Computed values

Rh3PtNi2Al6 (space group P4mm), -1.5% biaxial strain in the (001) plane by r2SCAN -> calculated band gap 0.00 eV
HfZrO4 (space group P-4m2) by PBE0 -> calculated band gap 6.66 eV
LaLuCO (space group R3m) by PW91 -> calculated band gap 0.00 eV
HfZrTi2Se8 (space group C222), -2.25% biaxial strain in the (010) plane by LDA -> calculated band gap 0.00 eV
BaSrTi2O6 (space group Amm2), +2.4% shear strain between [010] and [001] by r2SCAN -> calculated band gap 2.40 eV [experiment: Ba0.5Sr0.5TiO3 (alloy, Pm-3m): optical gap 3.2 eV (film, spin-coated at 8000 rpm on Si(100), annealed 850 C, reflectance Tauc plot)]
HfSb (space group Pm-3m), with the lattice vectors of HfPb by r2SCAN -> calculated band gap 0.00 eV
Cs2RbI3 (space group I4/mmm), +3% uniaxial strain parallel to [001] by r2SCAN+D3(BJ) -> calculated band gap 4.48 eV
AlBAs2 (space group R3m) by PBE -> calculated band gap 0.46 eV
Ni2Si3 (space group P-3m1) by PBE -> calculated band gap 0.00 eV
Cu2NiSn (space group F-43m), under 15 GPa by PBEsol -> calculated band gap 0.00 eV
Zn6S4SeTe (space group P3m1) by r2SCAN -> calculated band gap 0.75 eV
HfZr3O8 (space group C2/c) by revPBE -> calculated band gap 4.18 eV
Cd2TiSnO6 (space group R3), under biaxial strain of +2% in the (0001) plane, other dimensions fixed by LAK -> calculated band gap 2.75 eV
CdBi4Te7 (space group P-3m1) by GLLB-SC -> calculated band gap 0.64 eV
Na3YCl6 (space group R-3) by PBE -> calculated band gap 5.30 eV
LiGaSiO4 (space group C2/m), under 4 GPa by PBE0@PBE -> calculated band gap 6.44 eV